First-principles data

S-site Sb (Sb_S) (site 1 of 3) in AgCu2PS4 (#31) (1-in-16 replacement) was studied in hybrid DFT (HSE06), where its theoretical largest energy gap near the Fermi level equals 0.952 eV, its theoretical energy of the lowest unoccupied state relative to the highest occupied state equals 0.521 eV, its M_tot per cell equals 1 Bohr magnetons and its largest atomic spin magnetic moment equals 0.213 Bohr magnetons.

BaCa3Pd2O6 (C2) was studied in revTPSS (remark: doubtful: it includes the strain energy of another functional's geometry), where its ΔE_mix vs. Immm Ba2PdO3 and Immm Ca2PdO3 equals 39.42 meV per atom.

The (110) surface of Zr-Ru-Zn compound Zr2RuZn (#123) (film 11.5 angstroms in thickness) was studied in r²SCAN+D3(BJ)-ATM, where its N(E) within ~0.2 eV of E_F equals 0.520 states/eV per atom.

Within hybrid DFT (HSE06), Co-site Fe (Fe_Co) in Co-Pt compound CoPt3 (#139) (1-in-8 replacement) (remark: doubtful) is found to have a substitution energy of -0.4 eV.

the Sc-Co-Zn-Ga compound Sc4CoZnGa2 (#166) was studied in hybrid DFT (HSE06), where its N(E) within ~0.4 eV of E_F equals 0.357 states/eV per atom, its near-E_F spin polarization equals 0.02 % and its largest atomic spin magnetic moment equals 1.879 Bohr magnetons.

Within hybrid DFT (HSE06), a (100)-oriented slab of CaZn2AlSi (calcium zinc aluminum silicide) (~12 Å thick ({100} of the parent tetragonal lattice), outermost Ca replaced by Sr) is found to have a N(E) within ~0.2 eV of E_F of 0.292 states/eV per atom.

O-site Se (Se_O) (site 6 of 6) in Ca2LaNbO6 (calcium lanthanum niobium oxide) (#7) (1-in-24 replacement) was studied in hybrid DFT (HSE06), where its substitution energy equals 3.9 eV.

Within DFT (r2SCAN), HfVN2 (P4/mmm) is found to have a N(E) within ~0.4 eV of E_F of 0.762 states/eV per atom.

The (001) surface of PtNi3Si4 (platinum nickel silicide) (#11) (film 11.3 angstroms in thickness) was studied in hybrid DFT (HSE06) (remark: doubtful: it includes the strain energy of another functional's geometry), where its surface formation energy equals 1.9 J/m^2.

Within DFT-LDA, ordered Mg0.5Zn0.5Ag (#225) is found to have a N(E) within ~0.4 eV of E_F of 0.270 states/eV per atom.

The (100) surface of Nb3WMo6 (P21/m) (15.0 Å film) was studied in optB88-vdW (remark: doubtful: it includes the strain energy of another functional's geometry), where its surface formation energy equals 3.2 J/m^2.

Ga-site Ge (Ge_Ga) in In2GaAs2Sb (#164) (1-in-4 replacement) was studied in DFT (r2SCAN), where its length of lattice vector a equals 3.967 angstrom, its cell length c equals 10.28 angstrom, its avg. dopant–NN distance (6 neighbors) equals 2.740 angstrom and its change in average atomic volume equals 0.222 %.

A neutral In vacancy (site 1 of 2) in In4Al3As7 (Imm2) (28-atom cell, from the pure elements) was studied in DFT (PBEsol), where its formation energy equals 3.3 eV.

Within hybrid DFT (HSE06), the (11-20) surface of Cd2Zn3S2Te3 (R3m) (4.2 Å film) is found to have an ionisation energy of 6.2 eV.

The (110) surface of TaMoN (tantalum molybdenum nitride) (#129) (film 4.3 angstroms in thickness) was studied in hybrid DFT (HSE06), where its theoretical band gap equals 0.0 eV.

Within DFT (r2SCAN), a neutral Ni-on-Si antisite (Ni_Si) in Mg2Ni3Si (magnesium nickel silicide) (#166) (supercell size: 24 atoms) is found to have a mean outward relaxation of the nearest neighbours around the defect of 0.051 angstrom and a largest host-atom relaxation distance of 0.082 angstrom.

Te-site Sn (Sn_Te) (site 3 of 3) in alpha-GaTe (1-in-18 replacement) was studied in r²SCAN+D3(BJ), where its length of lattice vector a equals 17.34 angstrom, its cell length b equals 4.129 angstrom, its cell length c equals 10.37 angstrom, its avg. dopant–NN distance (3 neighbors) equals 2.665 angstrom and its change in average atomic volume equals -2.287 %.

ZrPd2Sb (P63/mmc) was studied in DFT (r2SCAN), where its N(E) within ~0.4 eV of E_F equals 0.515 states/eV per atom.

orthorhombic PtSi (Pnma) was studied in DFT-LDA, where its N(E) within ~0.2 eV of E_F equals 0.244 states/eV per atom.

Sc3Pt3CuGe2 (scandium platinum copper germanide) (#189) was studied in hybrid DFT (HSE06), where its theoretical band gap equals 0.0 eV.

Within PET-MAD-S 1.6 (machine-learned potential), the Ti-Ir-Rh compound Ti2IrRh5 (#139) is found to have a volume per atom of 14 Å3/atom.

Pt6Zn2Pb3Sb (platinum zinc lead antimonide) (#6) was studied in SevenNet-l3i5 (machine-learned potential) (remark: doubtful: it relaxed to a cell whose proportions differ from the given one's by over 8%), where its transverse elastic wave velocity in the polycrystal equals 1.343 km/s and its Debye temperature Θ_D from the average sound velocity equals 164.9 K.

A neutral Ag-on-W antisite (Ag_W) in W-Ag compound W3Ag (#221) (supercell size: 32 atoms) was studied in hybrid DFT (HSE06), where its N(E) within ~0.4 eV of E_F equals 0.445 states/eV per atom.

The (11-20) surface of BaGaGeH (#156) (film 6.5 angstroms in thickness) was studied in DFT (PBEsol), where its surface formation energy equals 0.8 J/m^2.